Crystal	Space group	Functional	Remark	Formation energy [eV per atom]
KRbLi2ZrTe4	P2	AM05	doubtful: it includes the strain energy of another functional's geometry	-0.97